Computed values

- Sc4Pd2Al in R-3m, No. 166, (0001)-oriented surface, film thickness 14.7 Å: DFT (PBEsol) surface energy γ 1.0 J m⁻²